First-principles data

With LDA, we obtain for PuRh3B2 in P6/mmm (remark: doubtful: it includes the strain energy of another functional's geometry) a formation energy of -0.60 eV per atom.
With optB88-vdW, we obtain for orthorhombic Co-Cu compound CoCu2 in Cmcm (remark: doubtful: it includes the strain energy of another functional's geometry) a formation energy of 0.18 eV per atom.